DFT results

According to SevenNet-l3i5 (machine-learned potential), LuPdPb (P-62m) has an average volume per atom of 22.3 Å3/atom. According to r²SCAN-L, TaNbC2 (P4/nmm) (remark: doubtful: it includes the strain energy of another functional's geometry) has a ΔH_f of -0.68 eV/atom. At the HSE06 hybrid DFT level, Cl substituting for S in CsGdS2 (P63/mmc, No. 194) (1/16 substitution) shows a calculated maximum bandgap in the neighbourhood of the Fermi energy of 2.578 eV and a calculated highest occupied to lowest unoccupied eigenvalue gap of 0.000 eV. According to TM, Cr6GaAs (Pm-3) has a density of states N(E) averaged over approximately E_F ± 0.4 eV of 0.749 states/eV per atom. According to HSE06 hybrid DFT, Pd7Cu2 (C2/m, No. 12) has an average volume per atom of 14.3 Å3/atom. At the r²SCAN+D3(BJ) level, Se substituting for Te (next to 3 Bi and 3 Sb) in BiSb3Te3 (C2/m) (1 in 18) shows a calculated highest occupied to lowest unoccupied eigenvalue gap of 0.037 eV. According to r2SCAN meta-GGA, a neutral vacancy on the Si sublattice (site 5 of 6) in GeSi5 (C2, No. 5) (Ge-rich limit, 48-atom supercell) has a defect formation enthalpy ΔH_f of 3.78 eV. At the HISS level, HgZnSe2(010) (Cm, No. 8) (4.1 Å thick film) shows an IP of 6.37 eV. According to PBEsol+SOC, NbCoNiAl(110) (F-43m, No. 216) (4.2 Å thick film) has a total magnetic moment per atom of 0.17 μB per atom. According to HSE06 hybrid DFT, Sb substituting for Te in PtSeTe (C2/m, No. 12) (1/12 substitution) has a density of states N(E) averaged over approximately E_F ± 0.4 eV of 0.229 states/eV per atom. At the DFT-LDA level, ScZrZn2 (Cmcm) shows a density of states N(E) averaged over approximately E_F ± 0.2 eV of 0.896 states/eV per atom. At the DFT (PBEsol) level, Se substituting for N (site 3 of 5) in Hf3Nb4C2N5 (P1, No. 1) (1/10 substitution) (remark: doubtful: two programs disagree under PBEsol) shows a substitutional energy of 4.55 eV. At the rVV10 level, Al2O3(010) (P21/c, No. 14) (6.0 Å thick film) (remark: doubtful: it includes the strain energy of another functional's geometry) shows a γ_surf of 1.34 J m⁻². In the lab, Al2O3 (phase not stated) shows a mean surface energy of 0.905 J/m² (face). At the HSE06 hybrid DFT level, a neutral Mg-on-Au antisite defect in Mg7Au2In (I4/mmm, No. 139) (vs. pure elements, 50 atoms/cell) (remark: doubtful: it includes the strain energy of another functional's geometry) shows a defect formation enthalpy ΔH_f of 2.38 eV. At the HSE06 hybrid DFT level, CsLiCdTe2(100) (I-4m2, No. 119) (11.5 Å thick film) shows a calculated minimum direct band gap of 2.191 eV. At the HSE06 hybrid DFT level, Hf substituting for Sc (site 1 of 3) in Sc3MnS6 (R3, No. 146) (1/9 substitution) (remark: doubtful: the average over energy may be far from the value at the Fermi level itself, and can even change the other way) shows a density of states N(E) averaged over approximately E_F ± 0.4 eV of 0.198 states/eV per atom. According to HSE12s, Sb substituting for Si (site 5 of 5) in VMo4Si10 (I4/mmm, No. 139) (Sb doping level: 10%) has a density of states N(E) averaged over approximately E_F ± 0.4 eV of 0.095 states/eV per atom. At the DFT (PBEsol) level, Be substituting for Fe (next to 4 Fe and 4 Ga) in D03 Fe3Ga (1/24 substitution) shows an a-axis length of 5.655 angstrom, a mean dopant-site bond length (CN = 8) of 2.438 angstrom and a change in average atomic volume of -0.681 %. At the MGGAC level, a freestanding sheet of LaH2I (R-3m, No. 166) (1L nanosheet) shows an IP of 6.75 eV. According to TM, neutral H in an interstitial position in Ti2Ge (P4/nmm, No. 129) (supercell size: 24 atoms) has a density of states N(E) averaged over approximately E_F ± 0.4 eV of 0.839 states/eV per atom. According to DFT (PBEsol), NbGaF6 (Fm-3m, No. 225) (remark: doubtful) has an average electron effective mass of 5.80 m0. According to DFT (PBEsol), Ti4RuCoCu2 (P4mm, No. 99) has a density of states N(E) averaged over approximately E_F ± 0.2 eV of 0.773 states/eV per atom, a spin polarisation of the electronic states near the Fermi level of -3.53 % and a maximum atom-resolved spin moment of 0.990 μ_B. At the HSE06 hybrid DFT level, a neutral vacancy on the Ga sublattice in Ba4Ag2Ga (R-3m, No. 166) (supercell size: 28 atoms) shows a density of states N(E) averaged over approximately E_F ± 0.4 eV of 0.655 states/eV per atom. According to PET-OMat-S (machine-learned potential), Rh5InAl4 (P4/mmm, No. 123) has a lowest zone-centre optic mode frequency (negative when imaginary) of 58.45 cm^-1. According to rev-vdW-DF2, the (100) surface of Ag8Al3 (C2/m) (8.8 Å film) (remark: doubtful: it includes the strain energy of another functional's geometry) has a γ_surf of 1.27 J m⁻². According to r²SCAN+rVV10, Mg substituting for Zn in NiZnAs (F-43m) (1 in 8) has a density of states N(E) averaged over approximately E_F ± 0.4 eV of 0.425 states/eV per atom. According to HSE06+D3(BJ), a neutral S vacancy (site 1 of 3) in Pt4S3Te5 (P3m1) (36-atom cell) has a density of states N(E) averaged over approximately E_F ± 0.4 eV of 0.300 states/eV per atom. According to HISS, BaZn(10-10) (P63/mmc, No. 194) (12.0 Å thick film) has a calculated band gap E_g of 0.00 eV. At the MACE-MPA-0 (machine-learned potential) level, Ti6VRh5 (Cmmm, No. 65) (remark: without LO-TO splitting) shows a highest Γ-point phonon frequency of 291 cm^-1. According to r2SCAN meta-GGA, the (11-20) surface of KLi2AsBr6 (R-3) (6.7 Å film) has a calculated band gap E_g of 3.13 eV. At the AM05 level, Cu2ZnIn2Se2S3 (Cm, No. 8) (remark: doubtful: it includes the strain energy of another functional's geometry) shows a ΔH_f of -0.48 eV/atom. At the SCAN+rVV10 level, MgY2Te4 (C2/m, No. 12) (remark: doubtful) shows an average electron effective mass of 0.48 m0.